| formula | space group | system | method | remark | result |
|---|---|---|---|---|---|
| PdAuSn6 | R-3 | - | HSE06 | - | density of states within about 0.2 eV of the Fermi level 0.356 states/eV per atom |
| tetragonal C<sub>8</sub>H<sub>32</sub>N<sub>4</sub>O<sub>16</sub>P<sub>4</sub> | I-4 | at 2 GPa | rVV10 | doubtful | hole mass (harmonic mean over directions) 7.092 m_e |